DFT results

[hybrid DFT (HSE06)] orthorhombic GaScS₃ (Cmc2₁): calculated band gap = 2.6 eV